Simulation summary

A neutral vacant gallium site (site 6 of 7) in Ga7N2P3As2 [No. 1] (28-atom cell, chemical potentials of the pure elements) was studied in HSE (remark: doubtful: it includes the strain energy of another functional's geometry), where its formation energy E_f equals 4.82 eV.
Within HSE, a neutral C vacancy (site 4 of 4) in Hf5Ta2C7 [C2/m] (42-atom cell, from the pure elements) (remark: doubtful: it includes the strain energy of another functional's geometry) is found to have a formation energy E_f of 1.22 eV.
A neutral lithium-on-aluminum antisite defect in LiZn2AlO4 [No. 121] (40-atom cell, chemical potentials of the pure elements) was studied in GGA-PBEsol, where its formation energy E_f equals 7.18 eV.
A neutral Te-on-Zn antisite (site 2 of 5) in Zn5S3Te2 [Cm] (30-atom cell, from the pure elements) was studied in GAM (remark: doubtful: it includes the strain energy of another functional's geometry), where its formation energy E_f equals 3.33 eV.
A neutral O vacancy (site 4 of 5) in Sr2LaMn2O7 [I4mm] (48-atom cell, from the pure elements) was studied in r²SCAN, where its formation energy E_f equals 3.59 eV.
A neutral aluminum-on-gallium antisite defect (site 1 of 5) in Ga5AlAs5Sb [No. 6] (24-atom cell, chemical potentials of the pure elements) was studied in GGA-PBEsol, where its formation energy E_f equals -0.17 eV.
Within r²SCAN, neutral interstitial tungsten in WMo3S2Te6 [No. 44] (24-atom cell, chemical potentials of the pure elements) (remark: doubtful: it includes the strain energy of another functional's geometry) is found to have a formation energy E_f of 4.20 eV.
Within SevenNet-0 (machine-learned potential), a neutral vacant neodymium site in NdIrSi3 [No. 107] (25-atom cell, chemical potentials of the pure elements) is found to have a formation energy E_f of 3.47 eV.
A neutral vacant germanium site in SnGeSi6 [No. 25] (32-atom cell, chemical potentials of the pure elements) was studied in optB86b-vdW (remark: doubtful: it includes the strain energy of another functional's geometry), where its formation energy E_f equals 3.18 eV.
Within r²SCAN, a neutral palladium-on-rhodium antisite defect (site 2 of 3) in Y6Rh5Pd [No. 65] (36-atom cell, chemical potentials of the pure elements) is found to have a formation energy E_f of -0.05 eV.
A neutral tellurium-on-scandium antisite defect (9-fold site) in Sc5Si2Te [No. 69] (32-atom cell, chemical potentials of the pure elements) was studied in GGA-PBEsol, where its formation energy E_f equals 0.47 eV.
A neutral vacant platinum site (site 3 of 4) in Pt2GeSi [No. 26] (32-atom cell, chemical potentials of the pure elements) was studied in HSE (remark: doubtful: it includes the strain energy of another functional's geometry), where its formation energy E_f equals 2.09 eV.
Within HSE06+D3(BJ), a neutral vacant sulfur site (next to 3 Sn) in TaSn3S4Se4 [No. 10] (24-atom cell, chemical potentials of the pure elements) (remark: doubtful: it includes the strain energy of another functional's geometry) is found to have a formation energy E_f of 2.50 eV.
A neutral vacant nitrogen site (next to 5 Ti and 1 Zr) in ZrTi3N2 [No. 38] (24-atom cell, chemical potentials of the pure elements) was studied in BEEF-vdW (remark: doubtful: it includes the strain energy of another functional's geometry), where its formation energy E_f equals 3.98 eV.
A neutral H interstitial in Sc4Ga2CN [P-3m1] (32-atom cell, from the pure elements) was studied in r2SCAN+SOC (remark: doubtful: it includes the strain energy of another functional's geometry), where its formation energy E_f equals -0.61 eV.
Within r²SCAN, a neutral N-on-S antisite in PbC2N2S2 [C2/c] (28-atom cell, from the pure elements) is found to have a formation energy E_f of 2.02 eV.
Within SevenNet-0 (machine-learned potential), a neutral H interstitial in W2Mo2STe7 [P1] (24-atom cell, from the pure elements) (remark: doubtful: it includes the strain energy of another functional's geometry) is found to have a formation energy E_f of 0.69 eV.
Within HSE06+D3(BJ), a neutral vacant indium site (next to 1 Ga, 1 S and 2 Se) in In3GaSe2S2 [No. 8] (24-atom cell, chemical potentials of the pure elements) (remark: doubtful: it includes the strain energy of another functional's geometry) is found to have a formation energy E_f of 3.61 eV.
Within r²SCAN, a neutral tantalum-on-hafnium antisite defect in HfTa5C6 [No. 164] (48-atom cell, chemical potentials of the pure elements) is found to have a formation energy E_f of 0.92 eV.
A neutral aluminum-on-lanthanum antisite defect in LaIrAl [No. 62] (24-atom cell, chemical potentials of the pure elements) was studied in GGA-PBEsol, where its formation energy E_f equals 1.09 eV.
Within HSE, a neutral Sn vacancy in MgPt6Sn [P4/mmm] (32-atom cell, from the pure elements) (remark: doubtful: it includes the strain energy of another functional's geometry) is found to have a formation energy E_f of 3.41 eV.
A neutral magnesium-on-hafnium antisite defect (site 2 of 2) in MgHf3Pd12 [No. 123] (32-atom cell, chemical potentials of the pure elements) was studied in GGA-PBEsol, where its formation energy E_f equals 1.97 eV.
A neutral vacant phosphorus site (site 3 of 3) in Ga7P3As3Sb [No. 8] (42-atom cell, chemical potentials of the pure elements) was studied in DFT-LDA (remark: doubtful: it includes the strain energy of another functional's geometry), where its formation energy E_f equals 3.46 eV.
A neutral platinum-on-nickel antisite defect (next to 5 Ni, 5 Pd and 1 Pt) in PtPdNi3 [No. 12] (30-atom cell, chemical potentials of the pure elements) was studied in GGA-PBEsol, where its formation energy E_f equals -0.10 eV.
Within HSE, a neutral vacant palladium site (site 2 of 4) in Nb2Pd9Zn [No. 123] (24-atom cell, chemical potentials of the pure elements) (remark: doubtful: it includes the strain energy of another functional's geometry) is found to have a formation energy E_f of 2.55 eV.
Within GGA-PBEsol, a neutral zinc-on-aluminum antisite defect in Sc3Zn9Al2 [No. 12] (28-atom cell, chemical potentials of the pure elements) is found to have a formation energy E_f of 0.16 eV.
A neutral vacant sulfur site (site 1 of 3) in CdZn5S3Se3 [No. 146] (24-atom cell, chemical potentials of the pure elements) was studied in SG4, where its formation energy E_f equals 3.53 eV.
Within DFT-LDA, a neutral vacant oxygen site (next to 1 Nb and 1 Ti) in Ba3NbTi2O9 [No. 164] (30-atom cell, chemical potentials of the pure elements) (remark: doubtful: it includes the strain energy of another functional's geometry) is found to have a formation energy E_f of 6.86 eV.
Within r²SCAN, a neutral vacant yttrium site (site 2 of 3) in Y5ZrSb6 [No. 12] (36-atom cell, chemical potentials of the pure elements) (remark: doubtful) is found to have a formation energy E_f of 3.92 eV.
Neutral interstitial potassium in trigonal BaSi2 [No. 164] (54-atom host supercell, Si-rich regime) was studied in PET-OMat-S (machine-learned potential) (remark: doubtful: the cells may differ in a second way, such as a distortion that only some of them made, so their differences needn't come from the stated change), where its formation energy E_f equals 3.20 eV.
A neutral Ir vacancy in Ru2IrCuAl4 [P4/mmm] (32-atom cell, from the pure elements) was studied in HSE (remark: doubtful: it includes the strain energy of another functional's geometry), where its formation energy E_f equals 2.22 eV.
A neutral Pt vacancy (site 3 of 4) in Mg2Pt9Ga [P4/mmm] (24-atom cell, from the pure elements) was studied in GGA-PBEsol, where its formation energy E_f equals 2.11 eV.